Computed values

Compound	Space group	System	Theory	Remark	Result
BaTi5O11	P21/c	Ta on Ti's site, site 4e at 0.48 0.51 0.73, in the growth that favours it most	r2SCAN with HSE06 band edges	further charges may be stable	formation energy in the +1 charge state with the Fermi level at the valence band maximum -3.54 eV
Cu2GeSe3	Cc	Se on the Ge site, growth conditions giving the lowest defect formation energy	r2SCAN with HSE06 band edges	further charges may be stable	formation energy in the 0 charge state with the Fermi level at the valence band maximum 3.29 eV; formation energy in the -1 charge state with the Fermi level at the valence band maximum 3.43 eV; formation energy in the -2 charge state with the Fermi level at the valence band maximum 3.84 eV
SrMg3TiN4	I41/a	H interstitial defect, growth conditions giving the lowest defect formation energy	r2SCAN with HSE06 band edges	-	formation energy in the +1 charge state with the Fermi level at the valence band maximum -0.81 eV; formation energy in the -1 charge state with the Fermi level at the valence band maximum 3.75 eV
Mg2SnSiAs4	I-4	Sb substitutional on Sn, growth conditions giving the lowest defect formation energy	r2SCAN+rVV10 with HSE06 band edges	-	formation energy in the +1 charge state with the Fermi level at the valence band maximum -0.14 eV; formation energy in the 0 charge state with the Fermi level at the valence band maximum 1.16 eV; formation energy in the -1 charge state with the Fermi level at the valence band maximum 2.84 eV